{"formula": "tungsten diarsenide (WAs₂)", "sg": "No. 12", "xc": "PBEsol", "average of the 11 shortest interatomic distances from the W site [Å]": 2.788}